{"formula": "GeI3", "sg": "Pnma", "case": "(011) surface", "xc": "r2SCAN+rVV10", "surface energy [J/m²]": 0.12}
{"formula": "BaLaMgRuO6", "sg": "I-4", "case": "(103) surface", "xc": "DFT-r2SCAN", "surface energy [J/m²]": 1.35}
{"formula": "Ba₃N₈O₆P₆", "sg": "P3̄, no. 147", "case": "(213̄0) slab", "xc": "DFT-r2SCAN", "surface energy [J/m²]": 1.06}
{"formula": "B₆Co₂₁Ta₂", "sg": "Fm3̄m, no. 225", "case": "(111) slab", "xc": "DFT-r2SCAN", "surface energy [J/m²]": 2.75}
{"formula": "Ag₂CdSSe₃Si", "sg": "Cm, no. 8", "case": "(010) slab", "xc": "DFT-r2SCAN", "surface energy [J/m²]": 0.41}
{"formula": "AlCo₆Mn₅", "sg": "Cmmm, no. 65", "case": "(100) slab", "xc": "DFT-r2SCAN", "surface energy [J/m²]": 2.41}
{"formula": "Pb8Te", "sg": "I4/mmm", "case": "(100) surface", "xc": "DFT-r2SCAN", "surface energy [J/m²]": 0.28}
{"formula": "sodium cyanamide", "sg": "C2/m, no. 12", "case": "(201̄) slab", "xc": "DFT-r2SCAN", "surface energy [J/m²]": 0.37}
{"formula": "Ge₃Y₅", "sg": "P6₃/mcm, no. 193", "case": "(101̄1) slab", "xc": "DFT-r2SCAN", "surface energy [J/m²]": 1.35}
{"formula": "CuNi₃", "sg": "Pm3̄m, no. 221", "case": "(110) slab", "xc": "DFT-r2SCAN", "surface energy [J/m²]": 2.33}
{"formula": "NbSiTi₂", "sg": "P4₂/n, no. 86", "case": "(210) slab", "xc": "DFT-PBEsol", "surface energy [J/m²]": 2.29}
{"formula": "B2 CoAl", "sg": "Pm-3m", "case": "(211) surface", "xc": "DFT-r2SCAN", "surface energy [J/m²]": 2.72}
{"formula": "Mn₃Nb₂Ni", "sg": "P6₃/mmc, no. 194", "case": "(112̄2) slab", "xc": "DFT-r2SCAN", "surface energy [J/m²]": 2.23}
{"formula": "C₁₈F₁₀S₂", "sg": "P1̄, no. 2", "case": "(100) slab", "xc": "r2SCAN+D4", "surface energy [J/m²]": 0.12}
{"formula": "CdCr2SeS3", "sg": "Imm2", "case": "(110) surface", "xc": "DFT-r2SCAN", "surface energy [J/m²]": 0.70}
{"formula": "L12 Fe3Ni", "sg": "Pm-3m", "case": "(221) surface", "xc": "DFT-r2SCAN", "surface energy [J/m²]": 2.39}
{"formula": "CPbZr₂ MAX phase", "case": "(101̄1) slab", "xc": "DFT-PBEsol", "surface energy [J/m²]": 1.77}
{"formula": "ordered Hf₀.₅Ti₀.₅Ru", "sg": "P4/mmm, no. 123", "case": "(101) slab", "xc": "DFT-r2SCAN", "surface energy [J/m²]": 2.80}
{"formula": "ordered Mg₀.₂₅Zn₀.₇₅O", "sg": "I4/mmm, no. 139", "case": "(001) slab", "xc": "DFT-r2SCAN", "surface energy [J/m²]": 0.90}
{"formula": "As₂MgNd₂O₂Zn", "sg": "P4̄m2, no. 115", "case": "(101) slab", "xc": "r2SCAN+rVV10", "surface energy [J/m²]": 1.14}
{"formula": "Al₂Fe₁₅Nd₂", "sg": "R3̄m, no. 166", "case": "(011̄2) slab", "xc": "DFT-r2SCAN", "surface energy [J/m²]": 1.88}
{"formula": "MnSSe₄Zn₄", "sg": "Imm2, no. 44", "case": "(010) slab, another cut", "xc": "DFT-r2SCAN", "surface energy [J/m²]": 0.44}
{"formula": "Cd₂MnTe₃", "sg": "P3m1, no. 156", "case": "(011̄4) slab", "xc": "r2SCAN+rVV10", "surface energy [J/m²]": 0.42}
{"formula": "rock-salt strontia", "sg": "Fm3̄m, no. 225", "case": "(100) slab", "xc": "r2SCAN+rVV10", "surface energy [J/m²]": 0.76}